gas-phase reaction Al(Me-amd)(CH3)2 → Al(CH3NC(CH2)NCH3)(CH3) + CH4, Me-amd: N,N'-dimethylacetamidinate | rev-vdW-DF2//PBE0-D3(BJ) (remark: not checked against measurements) | ΔH_298K of reaction 125.1 kJ/mol
pristine rutile TiO₂(110) after substitution of 2 Cl for each of 5.2 O/nm², 1.15 nm² cell | r²SCAN+rVV10 (remark: a rebuilt layer, which a real surface needn't reach; sensitive to the slab's thickness) | N_broken (back bonds, per cell) 3
single gas-phase pair of neutral Os and Pb atoms, lowest electronic state found, classical scattering by the repulsive part of the potential, by centre-of-mass energy | scalar-relativistic PBE0 (remark: not checked against measurements) | momentum-transport cross section for collisions at 100 eV 6.00 Å² | momentum-transport cross section for collisions at 300 eV 3.97 Å² | momentum-transport cross section for collisions at 1000 eV 2.34 Å² | momentum-transport cross section for collisions at 3000 eV 1.36 Å²
a-InGaZnO₄ (cooling rate 270 K/ps), Ga atom (bonded to 5 O; to 6 O without the defect; 2.25 Å from the defect) at interstitial H (charge -1; as a hydroxyl; nearest metals Ga at 2.2 Å, Ga at 2.3 Å, Ga at 2.6 Å, Zn at 2.7 Å and Ga at 2.8 Å) | HSE06 on r²SCAN geometries (remark: such values missed their lab check; a learned potential made the glass; metals trap two of the electrons, and in HSE06 such forms are almost never as stable as charge +1; includes a lasting rearrangement of the glass) | gallium-71 quadrupolar coupling C_Q 17.6 MHz